Calculated properties

We ran DFT (r2SCAN) on MgSc$_4$Si$_2$ (P4/nmm) and found that its net magnetic moment is 0.0 μB/atom.
When CaFe$_5$O$_{15}$Sr$_4$ (P4/m) is calculated with DFT (r2SCAN), the net magnetic moment is 0.8 μB/atom.
We ran DFT (r2SCAN) on Ba$_2$Ru$_2$Sb$_4$Zn (Cm) and found that its net magnetic moment is 0.0 μB/atom.
We ran DFT (r2SCAN) on Cs$_2$F$_5$KSZr (I4mm) and found that its net magnetic moment is 0.0 μB/atom.
We ran r²SCAN+rVV10 on O$_5$SbY$_2$ (P2$_1$/c) and found that its net magnetic moment is 0.0 μB/atom.
When GaO$_8$SbTi$_2$ (Immm) is calculated with r²SCANh, the net magnetic moment is 0.0 μB/atom.
When Ga$_2$O$_5$Ta (Pca2$_1$) is calculated with DFT (r2SCAN), the net magnetic moment is 0.0 μB/atom.
We ran DFT (r2SCAN) on BaHfAl (Pmmn) (remark: the magnetic order is undecided) and found that its net magnetic moment is 0.0 μB/atom.
When Mg$_2$O (Fd$\bar{3}$m) is calculated with DFT (r2SCAN), the net magnetic moment is 0.0 μB/atom.
When Sr₂LaGaS₅ (Pnma) is calculated with DFT (r2SCAN), the net magnetic moment is 0.0 μB/atom.
When CuPt2ScO6 (P-1) is calculated with DFT (r2SCAN), the net magnetic moment is 0.0 μB/atom.
We ran DFT (r2SCAN) on MoO$_6$PdTi (C2/c) and found that its net magnetic moment is 0.0 μB/atom.
When gallium(III) sulfide (C222$_1$) is calculated with r²SCAN+rVV10, the net magnetic moment is 0.0 μB/atom.
We ran DFT (r2SCAN) on FeCo2B (Pnma) and found that its net magnetic moment is 1.4 μB/atom.
We ran r²SCAN+rVV10 on AlNO4 (P-1) and found that its net magnetic moment is 0.0 μB/atom.
When anatase-type ZrO2 (I41/amd) is calculated with DFT (r2SCAN), the net magnetic moment is 0.0 μB/atom.